α-quartz SiO2(0001) with 9.7 geminal silanols per nm², reaction O-H* + HfCl4 → O-HfCl3* + HCl (first ligand exchange), lateral cell area of 1.44 nm² | RPBE//r2SCAN+rVV10 (remark: not checked against measurements) | reactant adsorption energy (negative if bound) 0.47 eV | energy of the separated products relative to the separated reactants 0.58 eV | E_rxn at the most stable site found (separated products vs. separated reactants) 0.35 eV | reaction energy ΔE, separated reactants → adsorbed products (before desorption) 0.76 eV | desorption energy of the volatile product -0.18 eV
H-covered Si(100)-(2×1) at 1 ML (one H per dimer atom), reaction Si-H* + RuCp2 → Si-Ru(C5H5)* + CpH (ligand exchange on a hydrogen-ended surface), lateral cell area of 1.18 nm² | rev-vdW-DF2//r2SCAN+rVV10 (remark: not checked against measurements) | reactant adsorption energy (negative if bound) -0.53 eV | energy of the separated products relative to the separated reactants 1.25 eV
F-terminated Ge(111) (one F per surface Ge atom), etch step (*Ge)3GeF + HF(g) → (*Ge)2GeF2 + *GeH (HF breaking the Ge-Ge back bond), 1.25 nm² slab model | HSE06-D3(BJ)//r2SCAN+rVV10 (remark: not checked against measurements; a structure isn't fully relaxed) | E_ads of the reactant (negative if bound) -0.25 eV | product energy relative to the separated reactants 0.72 eV
clean AlN (101̄0) facet, reaction N2H4(g) → N2H3* + H* (dissociative adsorption; N2H3 goes to the Al atom and H to the N atom) at two bonded surface atoms (bare Al and bare N), lateral cell area of 1.23 nm² | rev-vdW-DF2//r2SCAN+rVV10 (remark: not checked against measurements) | reactant adsorption energy (negative if bound) -2.55 eV | reaction energy from separated reactants to product -3.46 eV
hydroxylated monoclinic HfO2(001), with 7.6 bridging OH per nm², etch step *Hf + *OH + HF(g) → *Hf-F + H2O(g) (HF turning OH into H2O), 1.06 nm² cell | rev-vdW-DF2//r2SCAN+rVV10 (remark: not checked against measurements) | reactant adsorption energy before reaction (negative means binding) -0.68 eV | ΔE (separated reactants → separated products) -0.20 eV | reaction energy ΔE = E(separated products) − E(separated reactants), best site found -0.43 eV | reaction energy before product desorption, relative to the separated reactants -0.76 eV
4H-SiC(0001̄) with hydrogen surface termination, reaction SiH3(g) + H* → SiH4(g) (abstraction by a radical) at a surface C atom, lateral cell size 0.98 nm² | HSE06-D3(BJ)//r2SCAN+rVV10 (remark: not checked against measurements) | E_ads before reaction (negative = bound) -0.26 eV | reaction energy with reactants and products at infinite separation 0.47 eV | ΔE (separated reactants → adsorbed products, before desorption) 0.24 eV | energy of desorption of the volatile reaction product 0.23 eV
clean silicon(001)-2×1 with its top two layers of germanium, reaction PH3(g) → PH2* + H* (dissociative adsorption) at the two atoms of one dimer (bare Ge and bare Ge), lateral cell area of 2.36 nm² | r2SCAN+rVV10 (remark: not checked against measurements) | reactant adsorption energy (negative if bound) -1.07 eV | reaction energy from separated reactants to product -1.55 eV
beta-Si₃N₄ (0001) surface, 6.0 NH₂/nm² + 6.0 NH/nm², reaction N-H* + Si(nPr)(OMe)3 → N-Si(nPr)(OMe)2* + MeOH (first ligand exchange), lateral cell area of 1.50 nm² | ωB97M-V//r2SCAN+rVV10 (remark: not checked against measurements) | reactant adsorption energy (negative if bound) -0.81 eV | energy of the separated products relative to the separated reactants -0.11 eV | E_rxn at the most stable site found (separated products vs. separated reactants) -0.19 eV | reaction energy ΔE, separated reactants → adsorbed products (before desorption) -0.57 eV | desorption energy of the volatile product 0.47 eV
hydroxylated wurtzite ZnO(0001) with 5.6 bridging OH/nm², reaction O-H* + SiH(NMe2)3 → O-SiH(NMe2)2* + HNMe2 (first ligand exchange), lateral cell area of 1.08 nm² | RPBE//r2SCAN+rVV10 (remark: not checked against measurements; the polar slab has an unscreened field) | reactant adsorption energy (negative if bound) 1.04 eV | energy of the separated products relative to the separated reactants 0.33 eV | E_rxn at the most stable site found (separated products vs. separated reactants) -0.34 eV | reaction energy ΔE, separated reactants → adsorbed products (before desorption) 0.50 eV | desorption energy of the volatile product -0.18 eV
clean GaAs (111)B substrate with the (2×2) surface structure, reaction Al(CH3)3(g) → Al(CH3)2* + CH3* (dissociative adsorption) at two atoms of one trimer (bare As and bare As), lateral cell area of 1.66 nm² | RPBE//r2SCAN+rVV10 (remark: not checked against measurements) | reactant adsorption energy (negative if bound) 0.18 eV | reaction energy from separated reactants to product 0.17 eV